Mg2Pd3Sn2 [R3m, #160] by PET-OMAD-S (machine-learned potential) (remark: without LO-TO splitting) -> highest optical phonon frequency at Γ 268 cm^-1